[DFT-PBE] HfTiTe4, sheet: mean NN distance = 2.819 Å, out-of-plane distance between the outermost atoms = 3.563 Å, a = 3.856 Å, lattice constant b = 6.717 Å, Te–neighbour distance averaged over the 3 closest atoms = 2.842 Å
[DFT-PBE] hexagonal HfTaN2 in P-6m2, (11-20) slab, film 4.6 angstroms in thickness: mean NN distance = 2.047 Å, slab thickness d between the centres of the outermost atoms = 2.969 Å, shortest interatomic distance = 1.984 Å